First-principles data

## Sr₂Ag₆In (P3̄m1)
PBEsol+SOC results
remark: doubtful: it includes the strain energy of another functional's geometry
formation energy: -0.2 eV per atom

## In₇GaTe₂Se₆ (Pm), neutral V_Se (site 3 of 6), relative to the pure elements, supercell of 32 atoms
HSE06+D3(BJ) results
remark: doubtful: it includes the strain energy of another functional's geometry
formation energy: 3.1 eV

## BeZnSi₂P₄ (Ama2)
DFT-r2SCAN results
formation energy: -0.3 eV per atom

## Ta₃Mo₄ (I4/mmm)
optB88-vdW results
calculated band gap: 0.0 eV

## AlB₆P₅As₂ (Cm), neutral Al_P (site 2 of 5), relative to the pure elements, supercell of 42 atoms
PET-OMat-S (machine-learned potential) results
formation energy: 2.3 eV

## Ti₄Si₂CN (P3̄m1), neutral N_C, supercell of 32 atoms
DFT-HSE06 results
density of states within about 0.4 eV of the Fermi level: 0.318 states/eV per atom

## SrNbO₃ (R3̄c), neutral V_Nb, supercell of 40 atoms
DFT-r2SCAN results
remark: doubtful
density of states within about 0.4 eV of the Fermi level: 0.135 states/eV per atom

## Hf₂SiAsTe₂ (P4̄m2), free-standing 2D crystal, layer count 2
MVS results
work function: 4.6 eV